compound	space group	system	functional	remark	result
amorphous Si4O5N2	-	one HCl molecule, at one cell's lowest site, centred 2.76 Å from the nearest atom of the undisturbed glass, closest contact H to O 1.61 Å	r²SCAN+rVV10	not checked against measurements; a learned potential made the glass; for the intact gas, which may also react with the glass	solution energy (relative to the free gas, negative if bound) -0.29 eV; zero-point energy correction to the solution energy 0.06 eV
B- and P-doped silica glass with B:P:Si = 3:2:14 (simulated as Si28B6P4O75)	-	one CO2 molecule, site of lowest insertion energy in one supercell, nearest atom of the unperturbed glass 2.88 Å from its center, tightest contact O–B 2.71 Å	r²SCAN on r²SCAN+rVV10 geometries	not checked against measurements; the glass is a bond-switching model	solution energy (relative to the free gas, negative if bound) -0.07 eV
an extra Ru atom in amorphous Si2N2O	-	charge -1, Fermi level at mid-gap, mean over cells' lowest sites	r²SCAN	not checked against measurements; a learned potential made the glass; the guest binds to a flaw of the glass in some cells; the glass settled further in some cells	insertion energy relative to bulk Ru 2.50 eV; solution energy relative to a free Ru atom -3.77 eV
an extra Cu atom in amorphous La2O3	-	charge +2, Fermi level at mid-gap, mean over cells' lowest sites	DD-PBE0 on r²SCAN geometries	not checked against measurements; a learned potential made the glass; the glass settled further in some cells	solution energy relative to a free Cu atom -1.94 eV
tantalum carbide (TaC)	Fm-3m, no. 225	W interstitial defect (W_i)	RPBE on r²SCAN geometries	not checked against measurements	E_sol(W) vs. bulk W 11.22 eV
hydrogenated amorphous silicon carbon nitride (SiCN:H) with 39 at.% H (model composition Si36N22C28H54)	-	one NH3 molecule, site of lowest insertion energy in one supercell, nearest atom of the unperturbed glass 0.33 Å from its center, tightest contact N–Si 1.80 Å	r²SCAN+rVV10	not checked against measurements; the glass is a bond-switching model; bonds of the glass change	solution energy (relative to the free gas, negative if bound) -1.29 eV; zero-point energy correction to the solution energy 0.13 eV
a-ZrO2	-	one Ar atom, site of lowest insertion energy in one supercell, nearest atom of the unperturbed glass 1.65 Å from its center, tightest contact Ar–O 2.69 Å	r²SCAN on r²SCAN+rVV10 geometries	not checked against measurements; a learned potential made the glass; bonds of the glass change	solution energy (relative to the free gas, negative if bound) 2.19 eV
hydrogenated amorphous silicon nitride (SiN:H) with 20% H (modelled as Si44N62H26)	-	one Ne atom, at one cell's lowest site, centred 2.94 Å from the nearest atom of the undisturbed glass, closest contact Ne to H 2.94 Å	rev-vdW-DF2 on r²SCAN+rVV10 geometries	not checked against measurements; the glass is a bond-switching model	solution energy (relative to the free gas, negative if bound) -0.12 eV
extra molybdenum atom in H-free silicon oxycarbide glass containing 9% C	-	+1 charge state, Fermi level at the middle of the gap, averaged over supercells using the most stable site in each	PBEsol on r²SCAN geometries	not checked against measurements; the glass is a bond-switching model	insertion energy relative to bulk Mo 4.64 eV; solution energy relative to a free Mo atom -2.48 eV
interstitial Sb in organosilicate glass (SiCOH) with a methyl-to-Si ratio of 1	-	-1 charge state, Fermi level at the middle of the gap, averaged over supercells using the most stable site in each	DD-PBE0 on r²SCAN geometries	not checked against measurements; the glass is a bond-switching model	solution energy relative to a free Sb atom 1.87 eV
Ta2N	P-31m	Mn on N's site, the lowest of the inequivalent sites	optB86b-vdW on r²SCAN geometries	not checked against measurements	heat of solution of manganese (references: bulk Mn, N2) 6.71 eV
interstitial La atom in phosphosilicate glass with P/Si ratio 1/8	-	+2 charge state, Fermi level at the middle of the gap, averaged over supercells using the most stable site in each	HSE06 on r²SCAN geometries	not checked against measurements; the glass is a bond-switching model	solution energy relative to a free La atom -5.21 eV
niobium carbide (NbC)	Fm-3m, no. 225	Co-for-C substitution (Co_C), Δμi ≤ 0 and vacancy E_f ≥ 0 as the only bounds on the rich limits, no limits from other compounds	optB86b-vdW on r²SCAN geometries	not checked against measurements	solution energy of Co under Nb-rich conditions, relative to bulk Co 2.30 eV; solution energy of Co under C-rich conditions, relative to bulk Co 2.42 eV
titanium disilicide (TiSi2)	Fddd, no. 70	Pd-for-Si substitution (Pd_Si), Δμi ≤ 0 and vacancy E_f ≥ 0 as the only bounds on the rich limits, no limits from other compounds	RPBE on r²SCAN geometries	not checked against measurements	solution energy of Pd under Ti-rich conditions, relative to bulk Pd 0.25 eV; solution energy of Pd under Si-rich conditions, relative to bulk Pd 1.03 eV
single Ir atom inserted into an amorphous SiCN:H network with 39 at.% H	-	+1 charge state, Fermi level at the middle of the gap, averaged over supercells using the most stable site in each	PBEsol on r²SCAN geometries	not checked against measurements; the glass is a bond-switching model; the glass settled further in some cells	insertion energy relative to bulk Ir 2.09 eV; solution energy relative to a free Ir atom -6.28 eV
hydrogenated amorphous carbon (a-C:H) with 36% H (modelled as C96H54)	-	one H2O molecule, at one cell's lowest site, centred 2.55 Å from the nearest atom of the undisturbed glass, closest contact H to H 2.18 Å	PBE0-D3(BJ) on r²SCAN+rVV10 geometries	not checked against measurements; the glass is a bond-switching model; for the intact gas, which may also react with the glass	solution energy (relative to the free gas, negative if bound) -0.49 eV
Al_i in amorphous WSi2	-	geometry-optimized from the largest cavities, site average	r²SCAN	not checked against measurements; a learned potential made the glass	insertion energy relative to bulk Al -0.19 eV
iridium (Ir)	Fm-3m, no. 225	substitutional Cu dopant (Cu_Ir)	optB86b-vdW on r²SCAN geometries	not checked against measurements	E_sol(Cu) vs. bulk Cu 0.44 eV
Mo2C	Pbcn	H trapped at a vacancy of C, H next to 6 Mo, including the vacancy's formation, H taken from H2 gas, removed C referred to the pure element	r²SCAN	not checked against measurements	solution energy E_sol excluding zero-point energy 0.57 eV; dissolution energy including zero-point vibrational energy 0.60 eV
a-HfSiO4	-	one N2 molecule, site of lowest insertion energy in one supercell, nearest atom of the unperturbed glass 3.1 Å from its center, tightest contact N–Hf 2.71 Å	rev-vdW-DF2 on r²SCAN+rVV10 geometries	not checked against measurements; a learned potential made the glass; bonds of the glass change	solution energy (relative to the free gas, negative if bound) -0.39 eV
organosilicate glass (SiCOH) with CH2 as a quarter of its bridges (modelled as Si32C16O48H32)	-	one NO molecule, at one cell's lowest site, centred 2.94 Å from the nearest atom of the undisturbed glass, closest contact N to H 2.64 Å	r²SCAN on r²SCAN+rVV10 geometries	not checked against measurements; the glass is a bond-switching model; the search can miss sites where the gas takes an electron or reacts	solution energy (relative to the free gas, negative if bound) -0.14 eV
tantalum disilicide (TaSi2)	P6_222, no. 180	Cu-for-Ta substitution (Cu_Ta), Δμi ≤ 0 and vacancy E_f ≥ 0 as the only bounds on the rich limits, no limits from other compounds	r²SCAN	not checked against measurements	solution energy of Cu under Ta-rich conditions, relative to bulk Cu 3.38 eV; solution energy of Cu under Si-rich conditions, relative to bulk Cu 2.00 eV
hydrogenated amorphous silicon carbide (SiC:H) with 42% H (modelled as Si40C44H60)	-	one triplet O2 molecule, at one cell's lowest site, centred 2.24 Å from the nearest atom of the undisturbed glass, closest contact O to H 2.32 Å	PBE0-D3(BJ) on r²SCAN+rVV10 geometries	not checked against measurements; the glass is a bond-switching model; the search can miss sites where the gas takes an electron or reacts	solution energy (relative to the free gas, negative if bound) 0.02 eV
Na_i in amorphous W2C	-	geometry-optimized from the largest cavities, site average	PBEsol on r²SCAN geometries	not checked against measurements; a learned potential made the glass; the glass settled further at some sites	insertion energy relative to bulk Na 2.57 eV